melt-quenched amorphous Zr0.67Lu0.33OxNy (N/(N+O) = 0.5)
functional: r2SCAN+rVV10
remark: a learned potential made the glass
electronic dielectric constant: 5.95
static dielectric constant: 25.3

melt-quenched amorphous Hf0.41Al0.39Si0.2OxNy (N/(N+O) = 0.45)
functional: r2SCAN+rVV10
remark: a learned potential made the glass
electronic dielectric constant: 4.49
static dielectric constant: 15.9

amorphous Ta76La24 oxide
functional: r2SCAN+rVV10
remark: a learned potential made the glass
electronic dielectric constant: 4.26
static dielectric constant: 22.5

melt-quenched amorphous Ge48Se40Te12
functional: r2SCAN+rVV10
remark: a learned potential made the glass
electronic dielectric constant: 12.0
static dielectric constant: 23.2

melt-quenched amorphous Si0.95Ge0.05O2
functional: r2SCAN+rVV10
remark: a learned potential made the glass; the cells have voids
electronic dielectric constant: 2.13
static dielectric constant: 3.72

melt-quenched amorphous In0.47Ga0.3Sn0.23O1.615
functional: r2SCAN+rVV10
remark: a learned potential made the glass
electronic dielectric constant: 4.22
static dielectric constant: 15.0

melt-quenched amorphous Ti0.65Hf0.35O2
functional: r2SCAN+rVV10
remark: a learned potential made the glass
electronic dielectric constant: 5.14
static dielectric constant: 24.5

amorphous Ti43Nb36Ta21 oxide
functional: r2SCAN+rVV10
remark: a learned potential made the glass
electronic dielectric constant: 4.99
static dielectric constant: 28.4

melt-quenched amorphous Zr0.54La0.46O1.77
functional: r2SCAN+rVV10
remark: a learned potential made the glass
electronic dielectric constant: 4.42
static dielectric constant: 25.0

melt-quenched amorphous Ge26Se34Te40
functional: r2SCAN+rVV10
remark: a learned potential made the glass
electronic dielectric constant: 9.86
static dielectric constant: 15.6

melt-quenched amorphous Zn0.64Al0.31In0.05O1.18
functional: r2SCAN+rVV10
remark: a learned potential made the glass
electronic dielectric constant: 3.53
static dielectric constant: 10.9

amorphous As36Ge5Se59
functional: r2SCAN+rVV10
remark: a learned potential made the glass
electronic dielectric constant: 7.72
static dielectric constant: 10.1